Simulation summary

a Se vacancy with added 2 F near the interface of amorphous HfO2 on monolayer WSe2, 1.6 Å into the monolayer WSe2 from interface 1 | r2SCAN+rVV10 (remark: one site in one model; one charge is only metastable; the same calculation in HSE06 missed its lab check) | transition level above valence band of monolayer WSe2 (-2/-3): 1.57 eV | transition level above valence band of monolayer WSe2 (-3/-4): 1.68 eV